Computed values

Calculations on the gas-phase reaction ZnCl2(OMe2) → ZnCl2 + Me2O with a collision-limit estimate on r2SCAN-D4//PBE0-D3(BJ) (remark: not checked against measurements) yield an upper-bound log10 k(p→∞) at 200 °C, with k in s⁻¹ of 9.3, an upper-bound log10 k(p→∞) at 300 °C, with k in s⁻¹ of 10.6 and an upper-bound log10 k(p→∞) at 400 °C, with k in s⁻¹ of 11.5.
With r2SCAN meta-GGA, we obtain for the point defect C_i in beta-trisilicon tetranitride (spin magnetic moments of 1 and 0 μB in charge states -3 and -4, respectively, metastable in charge state -3) (remark: one charge is never the lowest (negative U); the same atoms are lower as another defect; an unsure charge correction; such values missed their lab check) a Franck–Condon energy EFC in final charge state -3, from the ground-state geometry of initial charge state -4 of 1.17 eV, an electron–phonon coupling strength (Huang–Rhys factor) in charge state -3, from the geometry of charge state -4 of 17, an effective vibrational quantum ħΩ at charge -3 along the generalized coordinate Q between charge states -3 and -4 of 64 meV, a Franck–Condon energy EFC in final charge state -4, from the ground-state geometry of initial charge state -3 of 1.47 eV, an electron–phonon coupling strength (Huang–Rhys factor) in charge state -4, from the geometry of charge state -3 of 17 and an effective vibrational quantum ħΩ at charge -4 along the generalized coordinate Q between charge states -3 and -4 of 80 meV.
Calculations on a (101) superlattice of rutile TiO2 and ZrO2 (2 and 1 cation planes in turn, stress-free, space group P21/c, the ideal rutile cell's axes) with GGA-PBEsol (remark: not checked against measurements; the rutile cell can't hold a distortion that may lower it) yield a cell parameter a of 4.670 Å, a cell length b of 4.685 Å, a unit cell parameter c of 3.050 Å, a Vf.u. of 33.36 Å^3 and a maximum absolute deviation of the lattice angles α, β, γ from 90° of 0.3 °.
Calculations on the gas-phase DEA reaction GaOI + e⁻ → GaI⁻ + O with CCSD(T)//ωB97X-D3(BJ) (remark: not checked against measurements) yield a reaction threshold energy from thermochemistry at 0 K of 2.84 eV.
With r2SCAN+rVV10//rev-vdW-DF2, we obtain for cyclo[CCHCHCHCHCH] adsorbed on Ir(111) (remark: the same calculation in rev-vdW-DF2 missed its lab check) a reaction energy of formation from gaseous CH4 and gaseous H2 of 5.63 eV.
Calculations on the reaction in which H2O2 oxidizes the Si-Si bond of the silicon model cluster SiH2(OH)-Si(SiH3)3 in water (stepwise oxidation mechanism, 3 additional explicit waters, etchant concentration 1 mol/L) with LC-ωPBE-D3(BJ)/SMD//B3LYP-D4 (remark: this method missed its lab check; a structure keeps a stray imaginary mode) yield a G(first intermediate, adduct) − G(separated reactants) at 25 °C of 74.5 kJ mol⁻¹.
With PBE0-D3(BJ)//ωB97X-D3(BJ), we obtain for the gas-phase ion-pair formation e⁻ + Te(tBu)F → Te(tBu)⁺ + F⁻ + e⁻ (remark: not checked against measurements) a reaction threshold energy from thermochemistry at 0 K of 8.19 eV.
With r2SCAN meta-GGA, we obtain for yttrium-doped tetragonal Hf0.5Zr0.5O2 (space group P42/nmc) with Y on 12.5% of its cation sites and compensating vacancies on 3.12% of its O sites (in-plane cell vectors of the polar phase's (001) plane scaled by 0% biaxial strain, own orientation of lowest energy, one special quasi-random Hf14Zr14Y4O62 cell) (remark: not checked against measurements; the tetragonal cell is distorted, and is tetragonal only on average) a one third of the trace of the optical dielectric tensor of 4.72.